Simulation summary

Task: estimate the r²SCAN+rVV10 result for tetragonal WCo3Al2 intermetallic (space group P4/mmm) (-0.75% biaxial strain in the (001) plane).
Answer: density of states N(E) averaged over approximately E_F ± 0.2 eV 0.379 states/eV per atom, strain energy per atom 1.825 meV per atom and average in-plane normal stress (+ tensile, − compressive) -3.352 GPa

Q: What does GGA-PBEsol give for orthorhombic ordered Ga0.2Al0.8As0.8Sb0.2 (space group Imm2)?
A: The V/N is 24 Å^3/atom.

Q: What does HSE06+D3(BJ) give for triclinic In2AsPSe8 (space group P1)?
A: The computed E_gap is 1.1 eV.

Task: estimate the HSE06 result for orthorhombic titanium orthosilicate (TiSiO4) (space group Cmmm) (at 5 GPa).
Answer: computed E_gap 2.7 eV

Task: estimate the HSE06 result for Sb4S5Te (space group C2/m).
Answer: computed E_gap 0.0 eV

Task: estimate the PET-OMat-S (machine-learned potential) result for monoclinic NiAl7 intermetallic (space group C2/m).
Answer: G_H 30.70 GPa, isotropic Young's modulus in the Voigt–Reuss–Hill (VRH) scheme 83.06 GPa, Hill-averaged Poisson ratio 0.353, isotropic aggregate V_P 6.326 km s⁻¹, shear sound speed (polycrystalline) 3.018 km s⁻¹ and Debye temperature Θ_D from the average sound velocity 407.6 K

Q: What does r²SCAN give for rhombohedral sodium scandium silver chloride (NaScAg2Cl6) (space group R3) (+1.5% biaxial strain in the (0001) plane) (remark: without LO-TO splitting)?
A: The highest-frequency Γ mode without LO–TO splitting is 280 cm^-1.

In experiments on BeO (bromellite (wurtzite type), P63mc), the refractive index is 1.719 (at 589 nm).
Task: estimate the HSE06 result for tetragonal beryllium monoxide (BeO) (space group P4_2/mnm).
Answer: energy at which optical absorption first reaches 10 per micrometre 9.723 eV, reflectance (589 nm) 5.788 %, index of refraction at 589 nm 1.634, k at 589 nm 0.000, index of refraction at 193 nm 1.730 and k at 193 nm 0.000